Within B3LYP-D4/C-PCM with no outer waters, the monoanion [WO(C$_6$H$_4$O$_2$)$_2$(OH)]⁻ in water solution (distorted octahedral, singlet, ligand bound by 4 phenolic O; ligand, in any protonation state: catecholate) is found to have a highest harmonic vibrational frequency of 3774 cm⁻¹.
[Mn(C$_2$H$_3$O$_2$)(OH)(H$_2$O)$_4$] in aqueous solution (distorted octahedral, sextet, ligand bound by 1 carboxyl O; ligand, in any protonation state: acetate) was studied in B3LYP-D4/C-PCM with no outer waters, where its highest harmonic vibrational frequency equals 3836 cm⁻¹.
[Ru(NO$_3$)$_2$(H$_2$O)$_4$] in aqueous solution (octahedral, singlet, ligand bound by 2 O; ligand, in any protonation state: nitrate) was studied in B3LYP-D4/C-PCM with no outer waters, where its highest harmonic vibrational frequency equals 3798 cm⁻¹.
the monoanion [Cd(C$_3$H$_2$O$_4$)(OH)(H$_2$O)$_3$]⁻ in water solution (distorted trigonal bipyramidal, singlet, ligand bound by 1 carboxyl O; ligand, in any protonation state: malonate) was studied in B3LYP-D4/C-PCM with no outer waters, where its highest harmonic vibrational frequency equals 3809 cm⁻¹.